First-principles data

When YLuTa2O8 in P2, No. 3 is calculated with MACE-MPA-0 (machine-learned potential), the formation energy per atom is -3.4 eV/atom.
In the lab, PdSi (Pnma) shows a formation enthalpy of -0.28 eV/atom. We ran GGA-PBE on orthorhombic PdSi and found that its formation energy per atom is -0.5 eV/atom.
We ran GGA-PBEsol on Fe2Ni5 in C2/m, No. 12 and found that its formation energy per atom is 0.0 eV/atom.
When InB2P3 in Imm2, No. 44 is calculated with MACE-MPA-0 (machine-learned potential), the formation energy per atom is 0.0 eV/atom.
We ran LDA on ordered NiGe0.4Si0.6 in C2/m, No. 12 (remark: doubtful: it includes the strain energy of another functional's geometry) and found that its formation energy per atom is -0.3 eV/atom.
We ran PBE+U on EuGd2S4 in I-42d, No. 122 and found that its formation energy per atom is -2.3 eV/atom.
We ran GGA-PBEsol on ZrTiWN3 in P3m1, No. 156 and found that its formation energy per atom is -1.3 eV/atom.
We ran SevenNet-l3i5 (machine-learned potential) on Ba2TiPbO6 in Amm2, No. 38 and found that its formation energy per atom is -2.4 eV/atom.
When In3Ga5N4As4 in P3m1 is calculated with PET-MAD-S 1.6 (machine-learned potential), the formation energy per atom is -0.1 eV/atom.
When HfSn2N4 in Pm, No. 6 is calculated with GGA-PBEsol (remark: doubtful), the formation energy per atom is -0.4 eV/atom.
When ordered Ga0.5Al0.5N in F-43m, No. 216 is calculated with PBE+D3(BJ) (remark: doubtful: it includes the strain energy of another functional's geometry), the formation energy per atom is -0.9 eV/atom.
When ordered Hg0.5Zn0.5Se in P3m1, No. 156 is calculated with MACE-MPA-0+D3(BJ) (machine-learned potential), the formation energy per atom is -0.4 eV/atom.
We ran r²SCAN on Zr6C5N in C2/m, No. 12 and found that its formation energy per atom is -1.3 eV/atom.
When CuRh2N2Cl2 in R3m, No. 160 is calculated with PET-OMAD-S (machine-learned potential), the formation energy per atom is 0.1 eV/atom.
We ran GGA-PBE on CsInOS in Pmm2, No. 25 and found that its formation energy per atom is -1.1 eV/atom.
When As4SeS in Pc is calculated with GGA-PBEsol, the formation energy per atom is 0.1 eV/atom.